DFT results

a shorted capacitor of wurtzite Al0.67Sc0.33N (0001) on Ti-ended TiN(111) and under W(110) (8 cation planes thick, ordered alloy with zigzag chains of the rarer cation, rock-salt TiN and bcc W strained to fit the film, abrupt single-domain model, polarized toward the top interface) was studied in r2SCAN+rVV10 (remark: not checked against measurements), where its mean out-of-plane polar shift between the cation and anion sublattices in the bulk equals 0.50 Å. (0001)-oriented wurtzite Al<sub>0.67</sub>Sc<sub>0.33</sub>N between short-circuited titanium-terminated TiN(111) electrodes (8 cation planes thick, ordered alloy with zigzag chains of the rarer cation, rock-salt TiN strained to fit the film, abrupt single-domain model, with 1 N removed and 1 O added for each outermost cation at its top interface, polarized toward the top interface) was studied in r2SCAN+rVV10 (remark: not checked against measurements), where its mean out-of-plane polar shift between the cation and anion sublattices in the bulk equals 0.50 Å. Within r2SCAN+rVV10, a short-circuited V(001)/PbZr<sub>0.5</sub>Ti<sub>0.5</sub>O<sub>3</sub>(001)/V(001) capacitor with a tetragonal P4mm film (17 cation planes thick, ending in PbO, ordered alloy, bcc V strained to fit the film, single domain) (remark: not checked against measurements) is found to have a mean out-of-plane polar shift between the cation and anion sublattices in the bulk of 0.42 Å. Within r2SCAN+rVV10, a short-circuited IrAl/PbZr<sub>0.5</sub>Ti<sub>0.5</sub>O<sub>3</sub>/IrAl (001) heterostructure with Ir-terminated IrAl and with PbZr<sub>0.5</sub>Ti<sub>0.5</sub>O<sub>3</sub> in the tetragonal P4mm phase (17 cation planes thick, ending in (Zr,Ti)O2, ordered alloy, CsCl-type IrAl strained to fit the film, abrupt single-domain model) (remark: not checked against measurements) is found to have a mean out-of-plane polar shift between the cation and anion sublattices in the bulk of 0.42 Å.